Simulation summary

## Si, Sb_Si-S_Si complex, charge 0, spin 1/2, about C3v symmetry, nucleus: Si with 4 Si at 2.36 to 2.37 Å, 5.87 Å from the atom with the most spin, mean of 6 alike
HSE06 hybrid DFT results
remark: the cell is far too small for this state; the isotropic part lacks core polarization
isotropic ²⁹Si hyperfine coupling a: -20.7 MHz
axial ²⁹Si hyperfine coupling b (A∥ = a + 2b): -0.46 MHz